At the r2SCAN meta-GGA level, an O atom (bonded to 1 In and 3 Zn; 2.66 Å from the defect) at an O vacancy holding one H (charge +1; as H on metal; the missing O was bonded to 1 In and 3 Zn; nearest metals Zn at 1.7 Å, In at 1.9 Å, Zn at 2.2 Å, Zn at 2.7 Å and In at 3.3 Å) in amorphous InZnO_x (In/Zn = 1/2) (remark: not checked against measurements; a learned potential made the glass; without the cell's charged background, about 0.2 eV higher per unit of positive charge; with the core hole its sign may differ) shows an initial-state oxygen 1s core-electron binding energy minus its mean value in the film without defects of 0.28 eV and an O 1s BE shift (initial state only, same atom, defective minus pristine) of -0.19 eV.
At the r2SCAN meta-GGA level, an O atom (bonded to 3 In; 3.57 Å from the defect) at interstitial H (charge -1; as H on metal; nearest metals In at 1.8 Å, In at 2.3 Å, Ga at 2.4 Å, Ga at 2.6 Å and Ga at 2.9 Å) in amorphous InGaO_x (In/Ga = 3/1) (remark: not checked against measurements; a learned potential made the glass; it may ionize in a larger cell; usually not the lowest form at this charge; without the cell's charged background, about 0.2 eV higher per unit of positive charge; with the core hole its sign may differ) shows an initial-state oxygen 1s core-electron binding energy minus its mean value in the film without defects of -0.41 eV and an O 1s BE shift (initial state only, same atom, defective minus pristine) of -0.05 eV.
According to r2SCAN meta-GGA, an O atom (bonded to 3 In and 1 Zn; 2.52 Å from the defect) at an O vacancy holding one H (charge -1; as H on metal; the missing O was bonded to 4 In; nearest metals In at 1.6 Å, In at 2.0 Å, In at 2.3 Å, In at 2.7 Å and In at 3.8 Å) in amorphous mixed oxide of indium, gallium and zinc in the atomic proportions 4:1:1 (remark: not checked against measurements; a learned potential made the glass; it may ionize in a larger cell; metals trap two of the electrons, and in HSE06 such forms are almost never as stable as charge +1; without the cell's charged background, about 0.2 eV higher per unit of positive charge; with the core hole its sign may differ) has an initial-state oxygen 1s core-electron binding energy minus its mean value in the film without defects of 0.09 eV and an O 1s BE shift (initial state only, same atom, defective minus pristine) of 0.30 eV.
According to r2SCAN meta-GGA, an O atom (bonded to 3 Ga and 1 Zn; 3.51 Å from the defect) at interstitial H (charge -1; as a hydroxyl; nearest metals Ga at 2.5 Å, Ga at 2.5 Å, Ga at 2.8 Å, In at 2.8 Å and In at 3.0 Å) in amorphous mixed oxide of indium, gallium and zinc in the atomic proportions 1:2:1 (remark: not checked against measurements; a learned potential made the glass; it may ionize in a larger cell; metals trap two of the electrons, and in HSE06 such forms are almost never as stable as charge +1; includes a lasting rearrangement of the glass; without the cell's charged background, about 0.2 eV higher per unit of positive charge; with the core hole its sign may differ) has an initial-state oxygen 1s core-electron binding energy minus its mean value in the film without defects of 0.14 eV and an O 1s BE shift (initial state only, same atom, defective minus pristine) of -0.04 eV.
According to r2SCAN meta-GGA, an O atom (bonded to 2 In and 2 Zn; 3.54 Å from the defect) at an O vacancy holding one H (charge +1; as H on metal; the missing O was bonded to 1 In, 2 Ga and 1 Zn; nearest metals Ga at 1.9 Å, In at 2.4 Å, Zn at 2.5 Å, Ga at 2.6 Å and Ga at 3.5 Å) in amorphous mixed oxide of indium, gallium and zinc in the atomic proportions 3:2:1 (remark: not checked against measurements; a learned potential made the glass; without the cell's charged background, about 0.2 eV higher per unit of positive charge; with the core hole its sign may differ) has an initial-state oxygen 1s core-electron binding energy minus its mean value in the film without defects of -0.34 eV and an O 1s BE shift (initial state only, same atom, defective minus pristine) of 0.09 eV.
According to r2SCAN meta-GGA, an O atom (bonded to 1 Ga and 2 Zn; to 1 Ga and 3 Zn without the defect; 3.77 Å from the defect) at interstitial H (charge -1; as a hydroxyl; nearest metals Zn at 2.4 Å, Zn at 2.6 Å, Zn at 2.7 Å, Zn at 2.7 Å and Zn at 2.7 Å) in amorphous GaZnO_x (Ga/Zn = 1/5) (remark: not checked against measurements; a learned potential made the glass; metals trap two of the electrons, and in HSE06 such forms are almost never as stable as charge +1; includes a lasting rearrangement of the glass; without the cell's charged background, about 0.2 eV higher per unit of positive charge; with the core hole its sign may differ) has an initial-state oxygen 1s core-electron binding energy minus its mean value in the film without defects of 0.08 eV and an O 1s BE shift (initial state only, same atom, defective minus pristine) of -0.33 eV.
At the r2SCAN meta-GGA level, an O atom (bonded to 3 Ga; 3.73 Å from the defect) at interstitial H (charge -1; as a hydroxyl; nearest metals Ga at 2.3 Å, Zn at 2.4 Å, Ga at 2.6 Å, Ga at 2.7 Å and Zn at 2.8 Å) in amorphous GaZnO_x (Ga/Zn = 1/2) (remark: not checked against measurements; a learned potential made the glass; it may ionize in a larger cell; metals trap two of the electrons, and in HSE06 such forms are almost never as stable as charge +1; without the cell's charged background, about 0.2 eV higher per unit of positive charge; with the core hole its sign may differ) shows an initial-state oxygen 1s core-electron binding energy minus its mean value in the film without defects of 0.88 eV and an O 1s BE shift (initial state only, same atom, defective minus pristine) of 0.02 eV.
At the r2SCAN meta-GGA level, an O atom (bonded to 1 In, 1 Ga and 1 Zn; to 1 Ga and 2 Zn without the defect; 2.45 Å from the defect) at interstitial H (charge +1; as a hydroxyl; nearest metals Ga at 2.5 Å, Ga at 2.5 Å, Zn at 2.6 Å, In at 2.7 Å and In at 2.7 Å) in amorphous mixed oxide of indium, gallium and zinc in the atomic proportions 2:1:2 (remark: not checked against measurements; a learned potential made the glass; includes a lasting rearrangement of the glass; without the cell's charged background, about 0.2 eV higher per unit of positive charge; with the core hole its sign may differ) shows an initial-state oxygen 1s core-electron binding energy minus its mean value in the film without defects of -0.28 eV and an O 1s BE shift (initial state only, same atom, defective minus pristine) of -0.45 eV.
According to r2SCAN meta-GGA, an O atom (bonded to 3 In and 1 Zn; 2.92 Å from the defect) at an O vacancy with one H 4.6 Å away (charge -1; as H on metal; the missing O was bonded to 3 In and 1 Zn; the metals nearest to the vacant site are In at 1.7 Å, In at 2.3 Å, In at 2.5 Å, In at 2.5 Å and Zn at 3.5 Å) in amorphous InZnO_x (In/Zn = 1/1) (remark: not checked against measurements; a learned potential made the glass; it may ionize in a larger cell; metals trap two of the electrons, and in HSE06 such forms are almost never as stable as charge +1; without the cell's charged background, about 0.2 eV higher per unit of positive charge; with the core hole its sign may differ) has an initial-state oxygen 1s core-electron binding energy minus its mean value in the film without defects of -0.07 eV and an O 1s BE shift (initial state only, same atom, defective minus pristine) of -0.06 eV.
According to r2SCAN meta-GGA, an O atom (bonded to 3 Ga; 3.14 Å from the defect) at interstitial H (charge -1; as a hydroxyl; nearest metals In at 2.6 Å, Ga at 2.8 Å, In at 2.9 Å, Ga at 3.0 Å and In at 3.1 Å) in amorphous mixed oxide of indium, gallium and zinc in the atomic proportions 2:3:1 (remark: not checked against measurements; a learned potential made the glass; metals trap two of the electrons, and in HSE06 such forms are almost never as stable as charge +1; includes a lasting rearrangement of the glass; without the cell's charged background, about 0.2 eV higher per unit of positive charge; with the core hole its sign may differ) has an initial-state oxygen 1s core-electron binding energy minus its mean value in the film without defects of 0.32 eV and an O 1s BE shift (initial state only, same atom, defective minus pristine) of 0.13 eV.
At the r2SCAN meta-GGA level, an O atom (bonded to 2 In and 2 Zn; 3.86 Å from the defect) at an O vacancy with one H 2.4 Å away (charge -1; as H on metal; the missing O was bonded to 1 In and 2 Zn; the metals nearest to the vacant site are Zn at 1.5 Å, Zn at 1.6 Å, In at 2.4 Å, Zn at 2.8 Å and Zn at 2.9 Å) in amorphous mixed oxide of indium, gallium and zinc in the atomic proportions 5:1:6 (remark: not checked against measurements; a learned potential made the glass; it may ionize in a larger cell; metals trap two of the electrons, and in HSE06 such forms are almost never as stable as charge +1; without the cell's charged background, about 0.2 eV higher per unit of positive charge; with the core hole its sign may differ) shows an initial-state oxygen 1s core-electron binding energy minus its mean value in the film without defects of -0.21 eV and an O 1s BE shift (initial state only, same atom, defective minus pristine) of 0.06 eV.
At the r2SCAN meta-GGA level, an O atom (bonded to 3 Ga; 2.63 Å from the defect) at an O vacancy holding two H (charge +2; as one H on metal and a hydroxyl; the missing O was bonded to 2 Ga and 1 Zn; nearest metals Ga at 1.9 Å, Ga at 2.2 Å, Zn at 2.6 Å, Ga at 3.0 Å and Ga at 3.6 Å) in amorphous mixed oxide of indium, gallium and zinc in the atomic proportions 1:4:1 (remark: not checked against measurements; a learned potential made the glass; without the cell's charged background, about 0.2 eV higher per unit of positive charge; with the core hole its sign may differ) shows an initial-state oxygen 1s core-electron binding energy minus its mean value in the film without defects of 0.40 eV and an O 1s BE shift (initial state only, same atom, defective minus pristine) of 0.53 eV.